Computed values

Formula  Case  Functional  Remark  ⁶⁷Zn Fermi contact parameter a [MHz]  Zn-67 anisotropic HFCC A_dip (A∥ = A_iso + 2A_dip) [MHz]
ZnO  complex formed by a vacant zinc site and a silver substitutional on zinc, charge 0, spin 1/2, about Cs symmetry, nucleus: Zn with 4 O at 1.97 to 1.98 Å, 2.99 Å from the atom with the most spin  r2SCAN on HSE06 geometries  the isotropic part lacks core polarization  -4.55  0.01